First-principles data

Task: estimate the DFT-PBEsol result for MgNiB (#62).
Answer: mean atomic volume 11.5 A^3/atom

Q: What does the Wannier-Mott model (on r2SCAN's masses and permittivity) give for ZnIn2Te4 (#121)?
A: The Wannier-Mott exciton radius is 54.0 Å and the excitonic binding energy EB from the Mott–Wannier model is 0.016 eV.

Task: estimate the r2SCAN+rVV10 result for ZrGeTe3Se (#11).
Answer: mean atomic volume 30.2 A^3/atom

Q: What does DD-r2SCANH with spin-orbit coupling give for LuPaO4 (#123)?
A: The calculated energy band gap is 4.40 eV.